Calculated properties

formula	space group	system	functional	remark	surface formation energy [J/m²]
Ca2Pt2Sn	C2/c	(11-1)-oriented surface	r2SCAN+rVV10	-	1.1
Ta3W13	Pm-3m	(321) surface	r2SCAN	-	3.8
Ta2W4Mo	R-3m	(10-17)-oriented surface	r2SCAN	-	3.3
Mn5O8	C2/m	(001)-oriented surface	r2SCAN	may be polar	1.1
Th3Pd4	R-3	(01-12)-oriented surface	r2SCAN+rVV10	-	1.6
Pb8Sn7RuTe16	Cm	(021) surface	r2SCAN+rVV10	-	0.3
Heusler ThAu2In	-	(111)-oriented surface	r2SCAN+rVV10	-	1.3
BiSb3Se6	P21/m	(10-3) surface	r2SCAN+rVV10	-	0.2
Ta2CrRe	Fm-3m	(331) surface, no spin	r2SCAN	-	3.5
ordered Ba0.5Ca0.5Ga2O4	Imm2	(310)-oriented surface	r2SCAN	-	1.2
Nb3As	P42/n	(130) surface	r2SCAN	-	2.0
ScInSe2	R-3m	(0001)-oriented surface	r2SCAN+rVV10	may be polar	0.6